DFT results

ScPtSi (P-62m, #189) | GGA-PBE | D_calc: 9.03 g/cm3 | formation energy ΔEcp relative to the most competing phases: 43 meV atom⁻¹ | cohesive energy of the solid: 5.89 eV per atom | total DOS at the Fermi energy: 0.44 per eV per atom
(C4H6O4)(Br2) (P-1) | r2SCAN+D4 | D_calc: 2.18 g/cm3 | formation energy ΔEcp relative to the most competing phases: 262 meV atom⁻¹
Cr3V2O10 (P1, #1) | r2SCAN+U | D_calc: 4.72 g/cm3
TiNi2Zn (Fm-3m, #225) | r2SCAN meta-GGA | D_calc: 7.80 g/cm3 | formation energy ΔEcp relative to the most competing phases: -17 meV atom⁻¹ | cohesive energy of the solid: 4.28 eV per atom | total DOS at the Fermi energy: 0.66 per eV per atom
Y12Pd2In3 (I4/mmm, #139) | r2SCAN meta-GGA | D_calc: 5.54 g/cm3 | formation energy ΔEcp relative to the most competing phases: 29 meV atom⁻¹ | cohesive energy of the solid: 4.27 eV per atom | total DOS at the Fermi energy: 0.81 per eV per atom
Ba2V5O9 (P4/mmm, #123) | GGA-PBE | D_calc: 6.08 g/cm3 | formation energy ΔEcp relative to the most competing phases: 32 meV atom⁻¹ | cohesive energy of the solid: 6.12 eV per atom | total DOS at the Fermi energy: 0.31 per eV per atom
zinc-blende aluminum monophosphide (F-43m, #216) | r2SCAN meta-GGA | D_calc: 2.34 g/cm3 | formation energy ΔEcp relative to the most competing phases: -587 meV atom⁻¹ | cohesive energy of the solid: 4.23 eV per atom [experiment: density 2.38 g/cm³ (298 K), cohesive energy 198 kcal/mol (zincblende)]
ErRh2Si2 (I4/mmm, #139) | GGA-PBE | D_calc: 8.76 g/cm3 | formation energy ΔEcp relative to the most competing phases: -90 meV atom⁻¹ | total DOS at the Fermi energy: 0.47 per eV per atom
ruthenium ditelluride (RuTe2) (Pa-3, #205) | r2SCAN meta-GGA | D_calc: 8.85 g/cm3 | formation energy ΔEcp relative to the most competing phases: 11 meV atom⁻¹ | cohesive energy of the solid: 4.00 eV per atom [experiment: density 9.066 g/cm³ (pyrite)]
CsBaBi (P4/nmm, #129) | r2SCAN+rVV10 | D_calc: 4.93 g/cm3 | formation energy ΔEcp relative to the most competing phases: 49 meV atom⁻¹ | cohesive energy of the solid: 2.74 eV per atom
B2SeS2 (Cm, #8) | r2SCAN+rVV10 | D_calc: 2.17 g/cm3 | formation energy ΔEcp relative to the most competing phases: 24 meV atom⁻¹ | cohesive energy of the solid: 4.66 eV per atom
ilmenite-type sodium metaniobate (R-3, #148) | r2SCAN+rVV10 | D_calc: 4.32 g/cm3 | formation energy ΔEcp relative to the most competing phases: 9 meV atom⁻¹ | cohesive energy of the solid: 6.06 eV per atom [experiment: NaNbO3 (orthorhombic, Pbcm): density 4.55 g/cm³]
B-type scandium sesquioxide | r2SCAN meta-GGA | D_calc: 4.14 g/cm3 | formation energy ΔEcp relative to the most competing phases: 67 meV atom⁻¹ [experiment: density 4.163 g/cm³ (monoclinic)]
thallium cadmium triiodide (TlCdI3) (Pnma, #62) | r2SCAN meta-GGA | D_calc: 6.15 g/cm3 | formation energy ΔEcp relative to the most competing phases: 4 meV atom⁻¹ | cohesive energy of the solid: 2.12 eV per atom
ilmenite silver metaantimonate | optB86b-vdW | D_calc: 6.60 g/cm3 | formation energy ΔEcp relative to the most competing phases: 10 meV atom⁻¹
BaPdS2 (Cmcm, #63) | r2SCAN meta-GGA | D_calc: 4.94 g/cm3 | formation energy ΔEcp relative to the most competing phases: 5 meV atom⁻¹ | cohesive energy of the solid: 4.45 eV per atom
MgIrSn3 (P3121, #152) | GGA-PBE | D_calc: 8.23 g/cm3 | formation energy ΔEcp relative to the most competing phases: 10 meV atom⁻¹ | cohesive energy of the solid: 3.91 eV per atom | total DOS at the Fermi energy: 0.31 per eV per atom
NaTl2CrF6 (Fm-3m, #225) | r2SCAN meta-GGA | D_calc: 6.66 g/cm3 | formation energy ΔEcp relative to the most competing phases: -54 meV atom⁻¹ | cohesive energy of the solid: 4.10 eV per atom
Sc2Mn3Co (C2/m, #12) | r2SCAN meta-GGA | D_calc: 5.61 g/cm3 | cohesive energy of the solid: 3.91 eV per atom | total DOS at the Fermi energy: 0.751 per eV per atom
BaGa2Ge2 (P-3m1, #164) | r2SCAN meta-GGA | D_calc: 5.64 g/cm3 | cohesive energy of the solid: 3.49 eV per atom | total DOS at the Fermi energy: 0.15 per eV per atom
Fe2Ga2S5 (P-3m1) | r2SCAN+rVV10 | D_calc: 4.02 g/cm3 | formation energy ΔEcp relative to the most competing phases: 42 meV atom⁻¹ | cohesive energy of the solid: 4.13 eV per atom
Nb2VAu (Ama2, #40) | GGA-PBE | D_calc: 10.65 g/cm3 | formation energy ΔEcp relative to the most competing phases: 57 meV atom⁻¹ | cohesive energy of the solid: 5.67 eV per atom | total DOS at the Fermi energy: 1.09 per eV per atom
Lu2ZnPtO6 (P21/c, #14) | r2SCAN meta-GGA | D_calc: 10.42 g/cm3 | formation energy ΔEcp relative to the most competing phases: 66 meV atom⁻¹ | cohesive energy of the solid: 5.74 eV per atom
NdTl2 (Imma) | GGA-PBE | D_calc: 10.40 g/cm3 | formation energy ΔEcp relative to the most competing phases: 100 meV atom⁻¹ | total DOS at the Fermi energy: 0.82 per eV per atom
ordered AuI0.5Br0.5 (R3, #146) | rev-vdW-DF2 | D_calc: 7.70 g/cm3 | formation energy ΔEcp relative to the most competing phases: 54 meV atom⁻¹
V3NiB3 (Cmcm) | r2SCAN meta-GGA | D_calc: 6.30 g/cm3 | formation energy ΔEcp relative to the most competing phases: 53 meV atom⁻¹ | cohesive energy of the solid: 6.06 eV per atom | total DOS at the Fermi energy: 0.57 per eV per atom
Ba3(BO3)P (P63/mmc, #194) | GGA-PBE | D_calc: 4.59 g/cm3 | formation energy ΔEcp relative to the most competing phases: -23 meV atom⁻¹ | cohesive energy of the solid: 5.36 eV per atom
Ba2YCuO5 (Cmcm, #63) | r2SCAN meta-GGA | D_calc: 5.78 g/cm3 | cohesive energy of the solid: 5.46 eV per atom
iodine trioxide (IO3) (R-3, #148) | r2SCAN+rVV10 | D_calc: 5.85 g/cm3 | formation energy ΔEcp relative to the most competing phases: 189 meV atom⁻¹ | cohesive energy of the solid: 2.57 eV per atom
NaNiHF2 (P4/mmm, #123) | r2SCAN+rVV10 | D_calc: 3.82 g/cm3 | cohesive energy of the solid: 3.76 eV per atom
Sc2Co3Si (P63/mmc, #194) | GGA-PBE | D_calc: 6.01 g/cm3 | formation energy ΔEcp relative to the most competing phases: -12 meV atom⁻¹ | cohesive energy of the solid: 5.25 eV per atom | total DOS at the Fermi energy: 0.79 per eV per atom
NaGaSi2O6 (P-4, #81) | r2SCAN meta-GGA | D_calc: 2.81 g/cm3 | formation energy ΔEcp relative to the most competing phases: 81 meV atom⁻¹ | cohesive energy of the solid: 5.64 eV per atom